DFT results

When triclinic AgCu₃In₄Te₈ (P1) is calculated with r2SCAN, the Fröhlich coupling constant αh is 0.25 and the Fröhlich α for electrons is 0.089.
We ran r2SCAN on orthorhombic La₂Zr₂O₇ (Cmc2₁) (remark: signs depend on the cell's orientation) and found that its r13 (ionic) is 4.03 pm/V, its r23 (ionic) is 3.53 pm/V, its r51 (ionic) is 0.31 pm/V, its r33 (ionic) is 0.45 pm/V and its r42 (ionic) is 0.02 pm/V.
We ran r2SCAN on rhombohedral Zn₂GaCr₃Se₈ (R3̄m) and found that its root-mean-square displacement of selenium along the c axis at 298 K is 0.083 Å and its r.m.s. amplitude of thermal vibration of Se transverse to the c-axis at T = 298 K is 0.083 Å.
We ran r²SCAN + spin-orbit coupling on electron carriers in triclinic Sr₄ZrN₄ (P1̄) and found that its Seebeck coefficient (1e+18 cm⁻³ doping, 600 K) is -470 uV/K, its Seebeck coefficient (1e+19 cm⁻³ doping, 600 K) is -275 uV/K and its Seebeck coefficient (1e+20 cm⁻³ doping, 600 K) is -110 uV/K.
We ran r2SCAN on monoclinic Lu₂ZnO₄ (C2/m) (at a temperature of 300 K) and found that its upper cut-off frequency enclosing 50% of the integrated spectral thermal conductivity κ(ω) is 43 1/cm and its upper cut-off frequency enclosing 90% of the integrated spectral thermal conductivity κ(ω) is 171 1/cm.
We ran r2SCAN on Sc6Al2O (Fm-3m) and found that its orientation-averaged linear expansion coefficient α(300 K) is 11.0 ×10⁻⁶ K⁻¹, its linear thermal expansivity α averaged over the range 300–1000 K is 12.0 ×10⁻⁶ K⁻¹, its mean linear CTE at 300 K (full QHA) is 11.5 ×10⁻⁶ K⁻¹, its electronic contribution to the thermal expansion coefficient is 0.1 ×10⁻⁶ K⁻¹, its Grüneisen parameter γ at 300 K is 1.35 and its (∂P/∂T)_V at 300 K is 2.7 MPa/K.
When pyrite-type MgTe₂ is calculated with r²SCAN + spin-orbit coupling, the undoped electrical conductivity over relaxation time at 900 K is 0.0037 ×10¹⁸ per Ω m s.
When stannite Cu₂HgSnTe₄ is calculated with r²SCAN+rVV10 (remark: without LO-TO splitting), the highest Γ-point phonon frequency is 191 1/cm.
When electron carriers in beta-Ga₂O₃ is calculated with HSE06 + spin-orbit coupling, the Seebeck coefficient (1e+18 cm⁻³ doping, 600 K) is -417 uV/K, the Seebeck coefficient (1e+19 cm⁻³ doping, 600 K) is -226 uV/K and the Seebeck coefficient (1e+20 cm⁻³ doping, 600 K) is -76 uV/K.
We ran r²SCAN + spin-orbit coupling on electron carriers in hexagonal BaZnOTe (P6₃mc) and found that its Seebeck coefficient (1e+18 cm⁻³ doping, 600 K) is -512 uV/K, its Seebeck coefficient (1e+19 cm⁻³ doping, 600 K) is -327 uV/K, its Seebeck coefficient (1e+20 cm⁻³ doping, 600 K) is -189 uV/K and its Seebeck coefficient (1e+21 cm⁻³ doping, 600 K) is -70 uV/K.
When tetragonal Fe₃Pt₂ (P4/mmm) is calculated with PBEsol, the electrical resistivity along the a axis at 300 K is 4.6 micro-ohm cm and the ρ (I ∥ c) at 300 K is 6.8 micro-ohm cm.
We ran r2SCAN on trigonal Zr₂N₂S (P3̄m1) (at a temperature of 600 K) and found that its cutoff frequency for 50% of the phonon heat transport in 100 nm grains is 131 1/cm and its cutoff frequency for 90% of the phonon heat transport in 100 nm grains is 282 1/cm.